{"compound": "rhombohedral Sc2SeTe2", "space_group": "R-3m, No. 166", "method": "LDA", "density of states within about 0.2 eV of the Fermi energy [states/eV per atom]": 0.143, "Voigt–Reuss–Hill shear modulus [GPa]": 25.18, "Young's modulus (Voigt–Reuss–Hill average) [GPa]": 61.23, "C11 [GPa]": 89.03, "C12 [GPa]": 18.47, "C13 [GPa]": 15.71}
{"compound": "tetragonal Rb2PdCl4 (rubidium palladium chloride)", "space_group": "P4/mmm, No. 123", "method": "GGA-PBE", "atomic volume [Å³ per atom]": 34.4}